[hybrid DFT (HSE06)] orthorhombic MgZnTe2 (magnesium zinc telluride) (space group Pmc21): enthalpy of formation = -0.81 eV atom⁻¹